DFT results

Crystal; Space group; Case; Functional; Remark; Result
rhombohedral HfO6Sr4; R-3c; -; DD-RSH-CAM with spin-orbit coupling; -; computed band gap 6.8 eV
orthorhombic AlHS2; Cmc2_1; -; the study of doping limits (r2SCAN+rVV10, against HSE06's band edges); -; "n-type doping limit below the conduction-band bottom 0.98 eV; p-type doping limit above the valence-band top 0.08 eV"
rhombohedral O2Zr3; R-3c; -; r2SCAN+rVV10; -; formation energy -2.3 eV/atom
monoclinic F2NaNbO2; P2_1/c; -; r2SCAN+rVV10; -; formation energy -3.1 eV/atom
monoclinic As4Hf3Ni4; Pm; (010) surface plane, slab: large; BEEF-vdW, on RPBE's structures; -; adsorption energy of Cl by BEEF-vdW -2.34 eV
rhombohedral N3ScW; R3c; -; r2SCAN with spin-orbit coupling; -; "spin splitting at the valence edge in r2SCAN 35 meV; spin splitting at the conduction edge in r2SCAN 174 meV; valley splitting of the valence edge in r2SCAN 35 meV"
Mg15HgB144N16; R3m; -; r²SCAN; -; volume 8 Å³/atom
zincblende magnesium telluride; -; Zn_i defect; r2SCAN+rVV10, against HSE06's band edges; -; "defect's donor level, below the conduction-band bottom 1.71 eV; defect's deepest level, from the nearer band edge 1.62 eV"
monoclinic S2Sc5Se5; C2/m; -; r2SCAN+rVV10; -; formation energy -2.0 eV/atom
orthorhombic In4S3; Pnnm; -; r2SCAN+rVV10; -; "density 5.20 g/cm³; energy above competing phases 21 meV/atom; cohesive energy 3.42 eV/atom"
tetragonal BaCuSF (barium copper sulfur fluoride); P4/nmm; -; r2SCAN+rVV10; -; "density 5.60 g/cm³; energy above competing phases -16 meV/atom; cohesive energy 4.88 eV/atom"
NdTaO4; C2/c; -; HSE06; 4f levels left out; computed band gap 5.7 eV
cubic Al2Co; Fd-3m; (111) surface plane, spin-restricted; r²SCAN; -; surface energy 1.9 J/m2
tetragonal CuPd; I4_1/amd; -; r²SCAN; -; "shear modulus 47 GPa; Young's modulus 130 GPa"
orthorhombic Ga5Pd5Y2; Pmmm; -; r²SCAN; -; formation energy -0.8 eV/atom
SiSe; Cmc21; (010) surface; r2SCAN+D4; -; ionization energy 4.9 eV
tetragonal Pt8Sc; I4/mmm; -; PBEsol; -; "shear modulus 99 GPa; Young's modulus 262 GPa"
monoclinic BiBrO3Ti; C2/m; (001) surface plane; r2SCAN+rVV10; -; surface energy 0.2 J/m2
tetragonal Co4Ga3Ge; P4/mmm; -; r²SCAN; -; "shear modulus 70 GPa; Young's modulus 186 GPa"
monoclinic HfO2; P21/c; -; derived from HSE06, and from the study of self-trapping (r2SCAN, with the carrier's self-interaction removed), with any spin-orbit correction; -; computed band gap, with any spin-orbit shift, less the depth of the self-trapped hole's level 4.38 eV
Na3Au2Bi3; Cmcm; (110) surface; r²SCAN; -; work function 3.6 eV
Cu2ZnSnTe3Se; P1; -; r²SCAN; -; volume 27 Å³/atom
rhombohedral Ag6Pt; R-3m; (10-17) surface plane; r²SCAN; -; work function 4.5 eV
orthorhombic ordered Ba0.5Ca0.5ZrO3; Imm2; -; r²SCAN; -; "density 5.42 g/cm³; energy above competing phases 44 meV/atom; cohesive energy 6.81 eV/atom"
RuZn4; I4/m; -; r²SCAN; the magnetic order is undecided; "largest atomic moment 0.16 μB; magnetisation 0.02 T; size of the spin polarisation at Fermi level 44 %; lead of parallel spins over the best other order 4 meV per magnetic atom"
tetragonal Ag2GeTe4Zn; I-4; (103) surface plane; r2SCAN+rVV10; -; surface energy 0.5 J/m2
cubic MnO4Rh2; Fd-3m; (111) surface plane; r2SCAN+U+rVV10; may be polar; surface energy 1.9 J/m2
orthorhombic AgInSeTe; I2_12_12_1; -; HSE06; -; "computed least direct gap 0.95 eV; computed band gap with spin-orbit coupling 0.77 eV"
monoclinic AlAs7S48Sb24; Cm; -; r2SCAN+D4; -; "density 4.23 g/cm³; energy above competing phases 21 meV/atom"
monoclinic MgNaO6WY; P2_1; (001) surface plane; r²SCAN; -; surface energy 0.9 J/m2
Ba3AlO5; P4/mbm; -; r2SCAN0; -; net magnetic moment 0.1 μB/atom
LiCuGa2Te4; I-4; -; r2SCAN+rVV10; -; static permittivity that screens a point charge 10.9